Compound; Symmetry; Case; Functional; Lattice constant a [Å]; Lattice constant b [Å]; Lattice constant c [Å]; Mean distance from the doped site to its 6 nearest neighbours [Å]; Change in volume per atom [%]
Hf2Ti5N7; P-1; substitutional Bi on the Ti site (site 3 of 3), 1 in 10; PBEsol; 3.108; 6.911; 7.562; 2.337; 4.832